First-principles data

one H substituting for O in amorphous Ga-Sn-Zn oxide (Ga:Sn:Zn = 1:2:4); DD-PBE0 (remark: a learned potential made the glass; not checked against measurements; some of its traps are shallow in r2SCAN, and may ionise in a larger cell; at some sites another trap is over 1 eV lower); standard deviation over sites of the transition level (+1/-1) 0.24 eV; standard deviation over sites of the transition level (+1/-1, after any downhill hop at each charge) 0.28 eV